DFT results

r2SCAN predicts that an O atom (bonded to 3 Ga at 1.82 to 2.00 Å) in amorphous Ga-Zn oxide (Ga:Zn = 2:1) (defect-free, quenched sample 4) (remark: such values missed their lab check; a learned potential made the glass) has a ¹⁷O quadrupole coupling constant (C_Q) of -4.30 MHz and a quadrupolar asymmetry parameter η_Q of 0.89.
r2SCAN gives an O atom (bonded to 3 In and 1 Zn at 2.16 to 2.32 Å) in amorphous In-Zn-O with In:Zn = 2:1 (defect-free, quenched sample 6) (remark: such values missed their lab check; a learned potential made the glass) a ¹⁷O quadrupole coupling constant (C_Q) of -2.86 MHz and a quadrupolar asymmetry parameter η_Q of 0.57.
HSE06 on r2SCAN geometries predicts that an O atom (bonded to 1 In and 3 Zn; 3.61 Å from the defect) at interstitial H (charge -1; as a hydroxyl; nearest metals Zn at 2.5 Å, Zn at 2.6 Å, Zn at 2.7 Å, In at 2.9 Å and Zn at 3.2 Å) in amorphous In-Zn-O with In:Zn = 1:1 (remark: such values missed their lab check; a learned potential made the glass; it may ionize in a larger cell; metals trap two of the electrons, and in HSE06 such forms are almost never as stable as charge +1) has a ¹⁷O quadrupole coupling constant (C_Q) of 3.56 MHz.
r2SCAN gives an O atom (bonded to 3 Ga at 1.88 to 1.91 Å) in amorphous In-Ga-O with In:Ga = 1:2 (defect-free, quenched sample 4) (remark: such values missed their lab check; a learned potential made the glass) a ¹⁷O quadrupole coupling constant (C_Q) of 6.18 MHz and a quadrupolar asymmetry parameter η_Q of 0.25.
LAK on r2SCAN geometries gives an O atom (bonded to 2 Ga; to 1 In and 2 Ga without the defect; 2.51 Å from the defect) at interstitial H (charge -1; as H on metal; nearest metals In at 1.7 Å, Ga at 2.3 Å, Ga at 2.7 Å, Ga at 2.9 Å and Ga at 3.0 Å) in amorphous In-Ga-O with In:Ga = 1:5 (remark: such values missed their lab check; a learned potential made the glass; usually not the lowest form at this charge; includes a lasting rearrangement of the glass) a ¹⁷O quadrupole coupling constant (C_Q) of -5.92 MHz.
HSE06 on r2SCAN geometries gives an O atom (bonded to 2 In and 2 Zn; 3.93 Å from the defect) at an O vacancy with one H 2.6 Å away (charge -1; as H on metal; the missing O was bonded to 2 In and 2 Zn; the metals nearest to the vacant site are In at 1.6 Å, In at 1.9 Å, Zn at 2.6 Å, Zn at 2.7 Å and Zn at 2.9 Å) in amorphous oxide with a metal composition of In:Ga:Zn = 5:1:6 (remark: such values missed their lab check; a learned potential made the glass; it may ionize in a larger cell; metals trap two of the electrons, and in HSE06 such forms are almost never as stable as charge +1) a ¹⁷O quadrupole coupling constant (C_Q) of -3.07 MHz.
r2SCAN predicts that an O atom (bonded to 1 In, 1 Ga and 1 Zn; 3.26 Å from the defect) at an O vacancy holding one H (charge -1; as H on metal; the missing O was bonded to 1 In, 2 Ga and 1 Zn; nearest metals Zn at 2.1 Å, In at 2.2 Å, Ga at 2.2 Å, Ga at 2.8 Å and Zn at 3.1 Å) in amorphous oxide with a metal composition of In:Ga:Zn = 1:4:1 (remark: such values missed their lab check; a learned potential made the glass; it may ionize in a larger cell; metals trap two of the electrons, and in HSE06 such forms are almost never as stable as charge +1) has a ¹⁷O quadrupole coupling constant (C_Q) of 4.25 MHz and a quadrupolar asymmetry parameter η_Q of 0.60.
HSE06 on r2SCAN geometries gives an O atom (bonded to 1 In, 2 Ga and 1 Zn; 3.80 Å from the defect) at interstitial H (charge -1; as a hydroxyl; nearest metals Ga at 2.5 Å, In at 2.7 Å, Ga at 2.9 Å, In at 2.9 Å and Ga at 3.1 Å) in amorphous oxide with a metal composition of In:Ga:Zn = 2:3:1 (remark: such values missed their lab check; a learned potential made the glass; metals trap two of the electrons, and in HSE06 such forms are almost never as stable as charge +1) a ¹⁷O quadrupole coupling constant (C_Q) of 3.18 MHz.
HSE06 on r2SCAN geometries predicts that an O atom (bonded to 2 In and 2 Ga at 1.94 to 2.27 Å) in amorphous oxide with a metal composition of In:Ga:Zn = 3:2:1 (defect-free, quenched sample 4) (remark: such values missed their lab check; a learned potential made the glass) has a ¹⁷O quadrupole coupling constant (C_Q) of 1.89 MHz.
HSE06 on r2SCAN geometries predicts that an O atom (bonded to 3 In; to 4 In without the defect; 3.48 Å from the defect) at an O vacancy (charge +2; the missing O was bonded to 2 In and 1 Ga; nearest metals In at 2.3 Å, Ga at 2.3 Å, In at 2.4 Å, Ga at 3.2 Å and In at 3.4 Å) in amorphous In-Ga-O with In:Ga = 3:1 (remark: such values missed their lab check; a learned potential made the glass; includes a lasting rearrangement of the glass) has a ¹⁷O quadrupole coupling constant (C_Q) of 4.66 MHz.
r2SCAN gives an O atom (bonded to 2 In and 2 Zn at 1.92 to 2.27 Å) in amorphous In-Ga-Zn oxide (In:Ga:Zn = 1:1:4) (defect-free, quenched sample 5) (remark: such values missed their lab check; a learned potential made the glass; the sign means little, as η is near 1) a ¹⁷O quadrupole coupling constant (C_Q) of 2.89 MHz and a quadrupolar asymmetry parameter η_Q of 0.94.
r2SCAN predicts that an O atom (bonded to 2 Ga and 1 Zn; 3.82 Å from the defect) at interstitial H (charge -1; as a hydroxyl; nearest metals Ga at 2.5 Å, Zn at 2.5 Å, Zn at 2.6 Å, Ga at 2.7 Å and In at 2.9 Å) in amorphous In-Ga-Zn oxide (In:Ga:Zn = 1:3:2) (remark: such values missed their lab check; a learned potential made the glass; metals trap two of the electrons, and in HSE06 such forms are almost never as stable as charge +1; includes a lasting rearrangement of the glass; the sign means little, as η is near 1) has a ¹⁷O quadrupole coupling constant (C_Q) of 5.57 MHz and a quadrupolar asymmetry parameter η_Q of 0.94.
r2SCAN predicts that an O atom (bonded to 2 In, 1 Ga and 1 Zn at 1.91 to 2.30 Å) in amorphous oxide with a metal composition of In:Ga:Zn = 2:1:2 (defect-free, quenched sample 7) (remark: such values missed their lab check; a learned potential made the glass) has a ¹⁷O quadrupole coupling constant (C_Q) of 2.82 MHz and a quadrupolar asymmetry parameter η_Q of 0.04.
HSE06 on r2SCAN geometries gives an O atom (bonded to 3 In and 1 Ga; 2.87 Å from the defect) at an O vacancy holding one H (charge -1; as H on metal; the missing O was bonded to 3 In and 1 Ga; nearest metals In at 1.9 Å, Ga at 2.1 Å, In at 2.1 Å, In at 2.6 Å and In at 3.3 Å) in amorphous In-Ga-O with In:Ga = 2:1 (remark: such values missed their lab check; a learned potential made the glass; the structure isn't a minimum in HSE06; it may ionize in a larger cell; metals trap two of the electrons, and in HSE06 such forms are almost never as stable as charge +1) a ¹⁷O quadrupole coupling constant (C_Q) of -3.38 MHz.
HSE06 on r2SCAN geometries gives an O atom (bonded to 2 In and 2 Zn; 3.62 Å from the defect) at an O vacancy holding one H (charge -1; as H on metal; the missing O was bonded to 1 In and 3 Zn; nearest metals Zn at 1.8 Å, Zn at 2.0 Å, Zn at 2.2 Å, In at 2.7 Å and Zn at 3.0 Å) in amorphous In-Zn oxide (In:Zn = 1:5) (remark: such values missed their lab check; a learned potential made the glass; it may ionize in a larger cell; metals trap two of the electrons, and in HSE06 such forms are almost never as stable as charge +1; includes a lasting rearrangement of the glass; the sign means little, as η is near 1) a ¹⁷O quadrupole coupling constant (C_Q) of -1.72 MHz.
r2SCAN gives an O atom (bonded to 4 Zn; 3.15 Å from the defect) at an O vacancy holding one H (charge -1; as H on metal; the missing O was bonded to 1 Ga and 3 Zn; nearest metals Ga at 1.7 Å, Zn at 1.8 Å, Zn at 2.3 Å, Zn at 2.6 Å and Zn at 3.1 Å) in amorphous Ga-Zn-O with Ga:Zn = 1:5 (remark: such values missed their lab check; a learned potential made the glass; it may ionize in a larger cell; metals trap two of the electrons, and in HSE06 such forms are almost never as stable as charge +1) a ¹⁷O quadrupole coupling constant (C_Q) of 2.89 MHz and a quadrupolar asymmetry parameter η_Q of 0.68.
HSE06 on r2SCAN geometries predicts that an O atom (bonded to 4 In; 3.47 Å from the defect) at interstitial H (charge +1; as a hydroxyl; nearest metals In at 2.4 Å, In at 2.6 Å, In at 2.7 Å, In at 2.8 Å and In at 3.1 Å) in amorphous oxide with a metal composition of In:Ga:Zn = 10:1:1 (remark: such values missed their lab check; a learned potential made the glass; the sign means little, as η is near 1) has a ¹⁷O quadrupole coupling constant (C_Q) of 1.45 MHz.
LAK on r2SCAN geometries predicts that an O atom (bonded to 3 Ga; 3.46 Å from the defect) at an O vacancy holding two H (charge +2; as one H on metal and a hydroxyl; the missing O was bonded to 2 Ga and 1 Zn; nearest metals Ga at 1.5 Å, Zn at 2.4 Å, Ga at 2.5 Å, Zn at 3.1 Å and Zn at 3.3 Å) in amorphous Ga-Zn-O with Ga:Zn = 1:1 (remark: such values missed their lab check; a learned potential made the glass) has a ¹⁷O quadrupole coupling constant (C_Q) of 5.72 MHz.
HSE06 on r2SCAN geometries gives an O atom (bonded to 2 Ga and 1 Zn at 1.83 to 2.01 Å) in amorphous Ga-Zn-O with Ga:Zn = 5:1 (defect-free, quenched sample 7) (remark: such values missed their lab check; a learned potential made the glass) a ¹⁷O quadrupole coupling constant (C_Q) of 6.48 MHz.
HSE06 on r2SCAN geometries gives an O atom (bonded to 4 In at 2.08 to 2.21 Å) in amorphous In-Zn-O with In:Zn = 5:1 (defect-free, quenched sample 7) (remark: such values missed their lab check; a learned potential made the glass) a ¹⁷O quadrupole coupling constant (C_Q) of -1.65 MHz.
HSE06 on r2SCAN geometries predicts that an O atom (bonded to 2 In and 1 Ga; 3.83 Å from the defect) at an O vacancy (charge +2; the missing O was bonded to 1 In and 2 Ga; nearest metals In at 2.2 Å, Ga at 2.4 Å, Ga at 2.8 Å, In at 2.9 Å and In at 3.4 Å) in amorphous In-Ga oxide (In:Ga = 1:1) (remark: such values missed their lab check; a learned potential made the glass; includes a lasting rearrangement of the glass) has a ¹⁷O quadrupole coupling constant (C_Q) of 5.27 MHz.
HSE06 on r2SCAN geometries gives an O atom (bonded to 4 Zn; 3.48 Å from the defect) at interstitial H (charge +1; as a hydroxyl; nearest metals Zn at 2.4 Å, Zn at 2.5 Å, Zn at 2.6 Å, Ga at 2.9 Å and Zn at 3.2 Å) in amorphous In-Ga-Zn oxide (In:Ga:Zn = 2:1:3) (remark: such values missed their lab check; a learned potential made the glass; includes a lasting rearrangement of the glass) a ¹⁷O quadrupole coupling constant (C_Q) of 2.69 MHz.
HSE06 on r2SCAN geometries gives an O atom (bonded to 1 In and 2 Ga; 2.67 Å from the defect) at an O vacancy (charge +2; the missing O was bonded to 2 In and 2 Ga; nearest metals In at 2.2 Å, Ga at 2.3 Å, Ga at 2.4 Å, In at 2.7 Å and Ga at 3.3 Å) in amorphous InGaZnO4 (remark: such values missed their lab check; a learned potential made the glass) a ¹⁷O quadrupole coupling constant (C_Q) of -4.86 MHz.
r2SCAN gives an O atom (bonded to 1 In and 3 Zn; 2.81 Å from the defect) at an O vacancy with one H 4.8 Å away (charge -1; as H on metal; the missing O was bonded to 1 In and 2 Zn; the metals nearest to the vacant site are In at 1.4 Å, Zn at 2.0 Å, Zn at 2.5 Å, Zn at 3.1 Å and Zn at 3.3 Å) in amorphous oxide with a metal composition of In:Ga:Zn = 1:1:2 (remark: such values missed their lab check; a learned potential made the glass; metals trap two of the electrons, and in HSE06 such forms are almost never as stable as charge +1; the sign means little, as η is near 1) a ¹⁷O quadrupole coupling constant (C_Q) of 1.60 MHz and a quadrupolar asymmetry parameter η_Q of 0.93.